First-principles data

Calculations on ZnMe2 adsorbed on α-quartz SiO2(0001) with 9.7 geminal silanols per nm² (non-dissociative adsorption, θ = 0.70 nm⁻²) with ωB97M-V//r2SCAN+rVV10 (remark: the same calculation in r2SCAN+rVV10 missed its lab check) yield an adsorption energy (negative if bound) of -0.43 eV.